With PET-OMAD-S (machine-learned potential), we obtain for ordered Ta0.5Nb0.5P [Imm2] (ordered Imm2 structure with 50% unlike-atom pairs) a total energy with respect to the Imm2 configuration with 17% unlike-atom pairs of -2.096 meV per atom.